First-principles data

Calculations on an H atom (neighbours Zn at 1.68 Å (which has 3 O), Zn at 1.70 Å (3 O); nearest O at 2.45 and 2.54 Å) at interstitial H (charge -1; as H on metal; nearest metals Zn at 1.7 Å, Zn at 1.7 Å, Zn at 2.6 Å, Ga at 2.7 Å and Zn at 2.7 Å) in non-crystalline Ga-Zn oxide of metal composition Ga:Zn = 1:2 with HSE06 on r2SCAN geometries (remark: such values missed their lab check, which had only other elements; a learned potential made the glass; usually not the lowest form at this charge) yield a C_Q (e²qQ/h) of ²H of -0.041 MHz and an EFG asymmetry parameter η of 0.71.
With LAK on r2SCAN geometries, we obtain for an H atom (neighbours Zn at 1.76 Å (which has 4 O), In at 2.01 Å (4 O); nearest O at 2.63 and 2.80 Å) at interstitial H (charge -1; as H on metal; nearest metals Zn at 1.8 Å, In at 2.0 Å, In at 3.3 Å, In at 3.3 Å and In at 3.4 Å) in non-crystalline In-Zn oxide of metal composition In:Zn = 5:1 (remark: such values missed their lab check, which had only other elements; a learned potential made the glass; usually not the lowest form at this charge) a C_Q (e²qQ/h) of ²H of 0.049 MHz and an EFG asymmetry parameter η of 0.30.
Calculations on an H atom (neighbours Zn at 1.67 Å (which has 3 O), Zn at 1.83 Å (3 O); nearest O at 2.87 and 3.06 Å) at an O vacancy holding one H (charge +1; as H on metal; the missing O was bonded to 4 Zn; nearest metals Zn at 1.9 Å, Zn at 1.9 Å, Zn at 2.4 Å, Zn at 3.1 Å and Zn at 3.2 Å) in non-crystalline In-Zn oxide of metal composition In:Zn = 1:2 with LAK on r2SCAN geometries (remark: such values missed their lab check, which had only other elements; a learned potential made the glass) yield a C_Q (e²qQ/h) of ²H of 0.057 MHz and an EFG asymmetry parameter η of 0.34.
With HSE06 on r2SCAN geometries, we obtain for an H atom (of a hydroxyl; nearest O at 1.054 and 1.44 Å; its O has Ga at 1.83 Å (which has 4 O), Ga at 1.92 Å (3 O)) at interstitial H (charge -1; as a hydroxyl; nearest metals Ga at 2.3 Å, Ga at 2.4 Å, Ga at 2.6 Å, Ga at 2.7 Å and Zn at 3.1 Å) in non-crystalline Ga-Zn oxide of metal composition Ga:Zn = 5:1 (remark: such values missed their lab check, which had only other elements; a learned potential made the glass; metals trap two of the electrons) a C_Q (e²qQ/h) of ²H of 0.099 MHz and an EFG asymmetry parameter η of 0.22.
With LAK on r2SCAN geometries, we obtain for an H atom (neighbours Zn at 1.65 Å (which has 3 O), In at 2.08 Å (4 O); nearest O at 2.65 and 2.88 Å) at an O vacancy holding one H (charge -1; as H on metal; the missing O was bonded to 2 In and 1 Zn; nearest metals In at 1.5 Å, In at 1.8 Å, Zn at 2.1 Å, Ga at 3.3 Å and Zn at 3.5 Å) in amorphous InGaZnO4 of low density (5.24 g/cm³) (remark: such values missed their lab check, which had only other elements; a learned potential made the glass; it may ionize in a larger cell; metals trap two of the electrons, and in HSE06 such forms are almost never as stable as charge +1) a C_Q (e²qQ/h) of ²H of 0.050 MHz and an EFG asymmetry parameter η of 0.32.
Calculations on an H atom (of a hydroxyl; nearest O at 0.968 and 2.42 Å; its O has Zn at 1.94 Å (which has 4 O), Zn at 2.08 Å (4 O), Zn at 2.20 Å (4 O)) at interstitial H (charge +1; as a hydroxyl; nearest metals Zn at 2.3 Å, Zn at 2.4 Å, Zn at 2.4 Å, Zn at 2.6 Å and Ga at 3.6 Å) in amorphous Ga-Zn oxide (Ga:Zn = 1:1) with r2SCAN (remark: such values missed their lab check, which had only other elements; a learned potential made the glass) yield a C_Q (e²qQ/h) of ²H of 0.294 MHz and an EFG asymmetry parameter η of 0.05.
With LAK on r2SCAN geometries, we obtain for an H atom (neighbours In at 1.75 Å (which has 4 O); nearest O at 2.56 and 2.69 Å) at an O vacancy with one H 2.8 Å away (charge -1; as H on metal; the missing O was bonded to 4 In; the metals nearest to the vacant site are In at 1.8 Å, In at 2.1 Å, In at 2.1 Å, In at 2.6 Å and In at 3.7 Å) in amorphous In2O3 (remark: such values missed their lab check, which had only other elements; a learned potential made the glass; it may ionize in a larger cell; metals trap two of the electrons, and in HSE06 such forms are almost never as stable as charge +1) a C_Q (e²qQ/h) of ²H of 0.057 MHz and an EFG asymmetry parameter η of 0.11.
Calculations on an H atom (neighbours In at 1.76 Å (which has 5 O), Zn at 1.84 Å (4 O); nearest O at 2.27 and 2.52 Å) at an O vacancy holding one H (charge -1; as H on metal; the missing O was bonded to 3 In and 1 Zn; nearest metals In at 1.9 Å, In at 2.1 Å, In at 2.6 Å, Zn at 2.7 Å and In at 2.9 Å) in non-crystalline In-Zn oxide of metal composition In:Zn = 2:1 with r2SCAN (remark: such values missed their lab check, which had only other elements; a learned potential made the glass; it may ionize in a larger cell; metals trap two of the electrons, and in HSE06 such forms are almost never as stable as charge +1) yield a C_Q (e²qQ/h) of ²H of 0.051 MHz and an EFG asymmetry parameter η of 0.33.
With HSE06 on r2SCAN geometries, we obtain for an H atom (neighbours Zn at 1.73 Å (which has 5 O), Zn at 2.03 Å (4 O); nearest O at 2.48 and 2.75 Å; H at 1.59 Å) at two interstitial H from a split H2 (charge 0; as one H on metal and a hydroxyl; the metals nearest to either H are Zn at 1.7 Å, Zn at 2.0 Å, In at 2.5 Å, In at 2.6 Å and In at 2.6 Å) in a-InGaZnO (In:Ga:Zn = 5:1:3) (remark: such values missed their lab check, which had only other elements; a learned potential made the glass) a C_Q (e²qQ/h) of ²H of 0.039 MHz and an EFG asymmetry parameter η of 0.38.
Calculations on an H atom (neighbours Ga at 1.55 Å (which has 3 O); nearest O at 2.75 and 2.77 Å) at an O vacancy holding one H (charge -1; as H on metal; the missing O was bonded to 2 In and 1 Ga; nearest metals In at 1.6 Å, In at 2.1 Å, Ga at 2.4 Å, Zn at 3.6 Å and In at 3.9 Å) in amorphous In-Ga-Zn oxide (In:Ga:Zn = 10:1:1) with LAK on r2SCAN geometries (remark: such values missed their lab check, which had only other elements; a learned potential made the glass; it may ionize in a larger cell; metals trap two of the electrons, and in HSE06 such forms are almost never as stable as charge +1) yield a C_Q (e²qQ/h) of ²H of 0.080 MHz and an EFG asymmetry parameter η of 0.01.
With HSE06 on r2SCAN geometries, we obtain for an H atom (neighbours Ga at 1.58 Å (which has 3 O); nearest O at 2.50 and 2.62 Å) at an O vacancy with one H 6.0 Å away (charge -1; as H on metal; the missing O was bonded to 1 In and 2 Ga; the metals nearest to the vacant site are In at 2.0 Å, Zn at 2.3 Å, Ga at 2.5 Å, Ga at 3.0 Å and In at 3.1 Å) in amorphous In-Ga-Zn oxide (In:Ga:Zn = 2:3:1) (remark: such values missed their lab check, which had only other elements; a learned potential made the glass; it may ionize in a larger cell; metals trap two of the electrons, and in HSE06 such forms are almost never as stable as charge +1) a C_Q (e²qQ/h) of ²H of 0.069 MHz and an EFG asymmetry parameter η of 0.17.